DFT results

| compound | space group | case | theory | result |
|---|---|---|---|---|
| TiCuKSe3 | Cmcm | - | HSE06 | calculated minimum direct band gap 0.28 eV; density 4.66 g/cm^3 |
| Hf2PtCu | Fm-3m | - | r2SCAN | V/N 18 Å^3/atom |
| RbNaAu2Te2 | Pmma | - | r2SCAN+rVV10 | ΔH_f -0.6 eV atom⁻¹ |
| SbAsP2Se6 | P1 | no spin | vdW-DF-cx | density 4.90 g/cm^3 |
| Pd2Se3Cl | P-1 | - | r2SCAN+rVV10 | V/N 22 Å^3/atom |
| half-Heusler PtYSb | - | - | HSE06 | magnetic moment per atom 0.0 μB per atom |
| OsMoTa2 | Fm-3m | - | r2SCAN | ΔH_f -0.5 eV atom⁻¹ |
| FeMnBi2O6 | Cm | - | r2SCAN+U+rVV10 | largest atom-resolved magnetic moment 3.82 μB; J_s 0.00 T; energy of the lowest non-ferromagnetic order relative to the ferromagnetic state -86 meV per magnetic atom |
| AuNaO2 | C2/c | - | r2SCAN | V/N 15 Å^3/atom |
| BiPbF6 | Fm-3m | - | r2SCAN | ΔH_f -2.3 eV atom⁻¹ |
| CoRbCsO3 | Ama2 | - | r2SCAN+U | ΔH_f -1.4 eV atom⁻¹ |
| MnBa2O4 | I4/mmm | - | r2SCAN+rVV10 | V/N 14 Å^3/atom |
| orthorhombic perovskite VEuO3 | - | - | r2SCAN | bulk modulus K 192 GPa |
| Ga2BaGe2O8 | C2/c | - | r2SCAN+rVV10 | ΔH_f -2.2 eV atom⁻¹ |
| NaSr2TcH6 | Fm-3m | - | r2SCAN | density 4.17 g/cm^3; formation energy with respect to competing phases -42 meV per atom; cohesion energy 3.03 eV atom⁻¹ |
| AuLiS | Cmme | start: r²SCAN | GW (G0W0 from r2SCAN) | calculated band gap 2.5 eV |
| VKP | P4/nmm | - | r2SCAN | ΔH_f -0.6 eV atom⁻¹ |
| MoWBe2O8 | P3_221 | - | r2SCAN+U | bulk modulus K 15 GPa |
| half-Heusler LiCdP | F-43m | - | r2SCAN+rVV10 | density 4.47 g/cm^3; formation energy with respect to competing phases -84 meV per atom; cohesion energy 2.72 eV atom⁻¹ |
| Cs2FeF7 | I4/mmm | - | HSE06 | calculated band gap 0.0 eV |
| BAsO3 | R3c | - | r2SCAN+rVV10 | density 3.44 g/cm^3; formation energy with respect to competing phases 78 meV per atom; cohesion energy 5.44 eV atom⁻¹ |
| BiCa2SrN | P4/mmm | - | r2SCAN | rigidity modulus 46.7 GPa; elastic modulus (E) 109 GPa |
| LiCaN | P42/mmc | - | r2SCAN | calculated band gap 1.6 eV |
| ULi3O4 | I4/mmm | - | r2SCAN+U | density 6.41 g/cm^3; formation energy with respect to competing phases -37 meV per atom |